First-principles data

Q: What does transition-state theory on r2SCAN+rVV10 give for HfCl4 adsorbed on a full inhibitor layer of CF3COOH (bound by CF3COOH + OH* → C2O2F3* + H2O; 3.4 per nm²), less one molecule per cell, on amorphous SiO2 with 4.1 OH per nm² (1.45 nm² cell, gas at 10 Pa) (remark: not checked against measurements; one patch of a glass that a learned potential made; the slab has a lower form; with estimated vibrations)?
A: The log10(θ) at adsorption-desorption equilibrium for the intact molecule, 250 °C, reactions ignored is -4.4.

Task: estimate the rev-vdW-DF2//r2SCAN+rVV10 result for the etch step *MoOF + *F → MoOF2(g) (the Mo is an adatom, and takes F from the terrace) on Mo(110) with 0.9 F/nm² on the terrace (A = 1.12 nm² per surface cell) (remark: not checked against measurements).
Answer: reaction energy with the adsorbed products as the final state 0.46 eV

Q: What does r2SCAN+rVV10 give for a Zr atom (bonded to 4 N, and to Ni of the surface) of intact adsorbed Zr(NMe2)4 on clean (110)-oriented NiAl surface (θ = 1.08 nm⁻²)?
A: The shortest Zr–N bond length is 2.05 Å, the longest Zr–N bond is 2.37 Å, the adsorbate–surface Zr–Ni bond length is 2.70 Å and the perpendicular height above the outermost heavy atom of the adsorbate-free substrate is 2.6 Å.

Task: estimate the rev-vdW-DF2 result for an acac overlayer on the mixed Al/Co termination of CoAl(110) (0.91 nm² cell, acac: acetylacetonate) (remark: a forced packing, past saturation).
Answer: Φ at 4.4 adsorbates per nm² 3.38 eV and Δq_Bader per adsorbate (mean, negative for electron gain) at 4.4 nm⁻² -1.14 e

Task: estimate the ωB97M-V/C-PCM//B3LYP-D4 result for the aqueous cleavage of the Si-H bond of Si(OSiH3)(SiH3)(OH)-H (a cluster model of silicon with oxygen) by water (+3 explicit H2O, pure H2O, associative) (remark: this method missed its lab check).
Answer: effective activation Gibbs energy at 25 °C (maximum rise above the lowest preceding minimum, reactants included) 96.5 kJ/mol and per-bond log10 TST rate (rate in s⁻¹) in water alone at T = 25 °C -4.1

Q: What does RPBE//rev-vdW-DF2 give for the elementary step CH2* → CH* + H* on the Ni-terminated (100) surface of δ-Ni2Si (axes b < a < c)?
A: The forward barrier Ea,fwd, referenced to the adsorbed reactant is 0.95 eV.

Q: What does HSE06 give for a regular As-As bond with added 2 H near the interface of Al2O3 on As-terminated In0.5Ga0.5As(001) (1.2 Å beneath the top (001) surface of In0.5Ga0.5As, As-terminated, in contact with Al2O3, interface 1) (remark: one site in one model)?
A: The net spin polarization N↑ − N↓ in charge state +1 is 1 μ_B and the largest atomic Hirshfeld spin population, on As, charge state +1 is 0.59 μ_B.

Task: estimate the ωB97M-V//ωB97X-D3(BJ) result for the gas-phase dissociative ionization e⁻ + BeBr2 → BeBr⁺ + Br + 2 e⁻ (remark: not checked against measurements).
Answer: 0 K thermochemical threshold energy 13.22 eV

Q: What does scalar-relativistic PBE0 give for the Sn + Te system (two neutral atoms in free space) (lowest electronic state found, relative to the separated-atom limit) (remark: not checked against measurements)?
A: The potential energy of interaction with the atoms 0.8 Å apart is 744.3 eV, the potential energy of interaction with the atoms 0.9 Å apart is 474.8 eV, the potential energy of interaction with the atoms 1 Å apart is 300.6 eV, the potential energy of interaction with the atoms 1.1 Å apart is 191.5 eV, the potential energy of interaction with the atoms 1.2 Å apart is 123.6 eV and the potential energy of interaction with the atoms 1.3 Å apart is 80.76 eV.

Q: What does HSE06 give for vacancy-assisted diffusion of substitutional Cl on O sites in MgO (path: the lowest for long-range travel, charge +1) (remark: not checked against measurements)?
A: The Em is 4.67 eV.

Task: estimate the r²SCAN result for an O atom (neighbours Ga at 1.81 Å (which has 4 O), Zn at 1.90 Å (4 O), Zn at 1.93 Å (4 O); 3.65 Å from the defect) at an O vacancy holding one H (charge 0; as H on metal; the missing O was bonded to 1 In, 2 Ga and 1 Zn; nearest metals Ga at 1.8 Å, In at 2.5 Å, Ga at 2.6 Å, Zn at 2.6 Å and Zn at 3.3 Å) in amorphous InGaZnO4 with a low mass density of 5.53 g cm⁻³ (remark: a learned potential made the glass; it may ionize in a larger cell; this form is never the stable one in HSE06).
Answer: local s spin magnetization inside the PAW sphere 0.007 electrons and p-electron spin moment of the atom within its PAW sphere 0.050 electrons

Q: What does LAK give for N on O's site in a stack of amorphous HfO2 between TaN(001) electrodes with 4.8 more O per nm² (interface 1, a-HfO2 side, 9.0 Å from the electrode's surface plane, site bonded to 3 Hf, 8.0×10¹³ /cm²) (remark: one site in one model; not checked against measurements)?
A: The E_f at the electrode's EF (N2 and O2 molecule references) is 3.57 eV.

Q: What does transition-state theory on HSE06-D3(BJ)//r2SCAN+rVV10 give for the reaction O-H* + MoO2Br2 → O-MoO2Br* + HBr on amorphous Ta2O5 with 4.7 OH/nm² (in-plane cell area 1.27 nm², pressure of the gas 10 Pa) (remark: r2SCAN+rVV10 missed its lab check on sticking probabilities; a lower path may exist; includes a surface proton's move; one patch of a glass that a learned potential made; the slab has a lower form; with estimated vibrations)?
A: The Ea(from adsorbed state, 250 °C) in the Arrhenius rate law is 0.62 eV and the lg(k/s⁻¹) for the reaction starting from the adsorbed state, 250 °C is 7.5.

Task: estimate the r2SCAN with HSE06 band edges result for Ti replacing Zr in monoclinic ZrHfO4 (P2_1, monoclinic) (alloy with ordered site occupancies) (remark: such peaks were too low in GaN; this method missed its lab check on levels).
Answer: Eem (radiative h⁺ capture, initial charge -1) 3.12 eV

Q: What does HSE06-D3(BJ)//r2SCAN+rVV10 give for the reaction H2(g) + Cl* → H* + HCl(g) (exchange with a surface group; the two bonds swap partners) at a surface Si atom on otherwise H-covered 4H-SiC(0001) (a neighbouring Si bears H, 0.98 nm² cell) (remark: not checked against measurements)?
A: The barrier height referenced to the adsorbed state is 2.58 eV, the energy of the transition state above the separated reactants is 2.52 eV and the barrier for the back reaction of the adsorbed products is 1.70 eV.

Task: estimate the r2SCAN+rVV10//rev-vdW-DF2 result for the elementary step chain-C6* → 2 CCC* on Al3Ta(110) (Al termination) (chain-C6: a chain of bare carbon atoms) (remark: the same calculation in rev-vdW-DF2 missed its lab check).
Answer: forward barrier Ea,fwd, referenced to the adsorbed reactant 1.10 eV

Task: estimate the ωB97M-V/SMD//B3LYP-D4 result for the conversion of H2O2 and SiH(OH)(GeH3)2 to H2O and SiH(OH)(GeH3)(OGeH3) in an aqueous medium (1 M in pure H2O, no dissociation, no explicit solvent waters) (remark: checked against only a few measurements).
Answer: reaction free energy at 25 °C -455.6 kJ/mol and electronic energy change of the reaction -470.1 kJ/mol

Q: What does harmonic transition-state theory on optB88-vdW//rev-vdW-DF2 give for the AlH(CH3)2Br* → AlH(CH3)Br* + CH3* reaction on aluminum-terminated γ-TiAl(110) (remark: the same calculation in rev-vdW-DF2 missed its lab check on barriers; a bond is so stretched that an adsorbate may be little more than its pieces; further bonds break past the saddle)?
A: The log10 of the forward rate constant in s⁻¹ at 200 °C is 9.9, the log10 of the forward rate constant in s⁻¹ at 300 °C is 10.4 and the log10 of the forward rate constant in s⁻¹ at 400 °C is 10.8.

Q: What does harmonic transition-state theory on optB88-vdW//rev-vdW-DF2 give for dissociation of adsorbed BH2OC(CH3)(CHC(CH3)(O)) into acac* and BH2* on Ru(0001) (acac: acetylacetonate) (remark: the same calculation in rev-vdW-DF2 missed its lab check on barriers)?
A: The log10 of the forward rate constant in s⁻¹ at 200 °C is 2.7, the log10 of the forward rate constant in s⁻¹ at 300 °C is 4.5, the log10 of the forward rate constant in s⁻¹ at 400 °C is 5.9, the 300 °C reverse rate constant per site at unit coverages, log10(k/s⁻¹) is 8.0 and the log10 of the reaction probability per incident gas molecule at 300 °C is 0.0.

Task: estimate the rev-vdW-DF2 result for the reaction Mo((CH3)3CNH)(NH)* → Mo((CH3)3CNH)N* + H* on Mo/N-terminated β-Mo2N(001) (remark: this method missed its lab check).
Answer: forward barrier Ea,fwd, referenced to the adsorbed reactant 1.22 eV

Q: What does TASK on r2SCAN geometries give for InP (F-43m) with Te on 6.25% of the P sites (1.2×10²¹ cm⁻³) (periodic array of neutral dopants, at the undoped r2SCAN+rVV10 lattice, no spin-orbit coupling) (remark: not checked against measurements)?
A: The theoretical undoped host band gap is 1.814 eV.

Task: estimate the LDA + Landauer transport result for Co at the Σ9 (221)[1-10] symmetric tilt grain boundary in fcc Cu (substituting for Cu, 5.21 solute atoms per nm²) (remark: the same calculation in r2SCAN missed its lab check on pure metals' clean boundaries; the solute hardly binds there; the solute's site lies off the boundary plane; what a magnetic solute adds depends strongly on the functional).
Answer: specific resistance, ↑ spin channel only 0.562 fΩ m² and spin-down RA product 1.64 fΩ m²

Q: What does RPBE-D3//r2SCAN+rVV10 give for HCl on hydroxylated m-HfO2(-111) (2.3 terminal OH, 2.3 bridging OH, 2.3 H2O per nm²) (molecular adsorption, coverage 0.76 nm⁻²) (remark: not checked against measurements; at best metastable, as a reacted form is lower in r2SCAN+rVV10)?
A: The Ead (negative values indicate attraction to the surface) is -0.38 eV.

Q: What does HSE06 on r2SCAN geometries give for O-substituted InAs (F-43m, As-site dopant fraction 6.25%, dopant concentration 1.1×10²¹ cm⁻³) (neutral dopants in a periodic supercell, lattice constants fixed at the undoped r2SCAN+rVV10 values, without SOC) (remark: not checked against measurements; its carriers are neither clearly free nor bound)?
A: The energy shift of the top of the valence band on doping, with the cores of the host atoms lined up is -0.127 eV, the unfolded weight at the valence band edge Ev is 85 % and the O contribution to the valence band maximum is 1.7 %.